Calculated properties

r2SCAN meta-GGA predicts that an O atom (bonded to 2 Ga and 2 Zn; 3.20 Å from the defect) at an O vacancy holding one H (charge +1; as H on metal; the missing O was bonded to 1 Ga and 3 Zn; nearest metals Ga at 1.8 Å, Zn at 2.1 Å, Zn at 2.3 Å, Zn at 2.8 Å and Zn at 2.9 Å) in amorphous InGaZnO4 cooled from the melt at 270 K/ps (remark: not checked against measurements; a learned potential made the glass; without the cell's charged background, about 0.2 eV higher per unit of positive charge; with the core hole its sign may differ) has an initial-state O 1s binding-energy shift (relative to its element's mean in the defect-free film) of 0.20 eV and an initial-state O 1s binding-energy shift (relative to the same atom without the defect) of 0.15 eV.

r2SCAN meta-GGA gives an O atom (bonded to 2 Ga and 1 Zn; 2.71 Å from the defect) at interstitial H (charge -1; as H on metal; nearest metals Zn at 1.9 Å, In at 1.9 Å, Ga at 2.6 Å, In at 2.8 Å and Zn at 2.8 Å) in amorphous oxide with a metal composition of In:Ga:Zn = 1:3:2 (remark: not checked against measurements; a learned potential made the glass; usually not the lowest form at this charge; includes a lasting rearrangement of the glass; without the cell's charged background, about 0.2 eV higher per unit of positive charge; with the core hole its sign may differ) an initial-state O 1s binding-energy shift (relative to its element's mean in the defect-free film) of -0.23 eV and an initial-state O 1s binding-energy shift (relative to the same atom without the defect) of 0.11 eV.

r2SCAN meta-GGA gives an O atom (neighbours Zn at 1.92 Å (which has 4 O), Zn at 2.02 Å (4 O), Zn at 2.07 Å (4 O), In at 2.16 Å (5 O)) in amorphous In-Zn oxide (In:Zn = 1:1) (defect-free, quenched sample 1) (remark: not checked against measurements; a learned potential made the glass) an initial-state O 1s binding-energy shift (relative to its element's mean in the defect-free film) of 0.38 eV.

r2SCAN meta-GGA gives an O atom (bonded to 2 In and 1 Ga; 3.77 Å from the defect) at interstitial H (charge -1; as H on metal; nearest metals In at 1.8 Å, Ga at 1.8 Å, In at 3.1 Å, Ga at 3.1 Å and In at 3.4 Å) in amorphous oxide with a metal composition of In:Ga:Zn = 3:1:1 (remark: not checked against measurements; a learned potential made the glass; usually not the lowest form at this charge; without the cell's charged background, about 0.2 eV higher per unit of positive charge; with the core hole its sign may differ) an initial-state O 1s binding-energy shift (relative to its element's mean in the defect-free film) of -0.79 eV and an initial-state O 1s binding-energy shift (relative to the same atom without the defect) of -0.58 eV.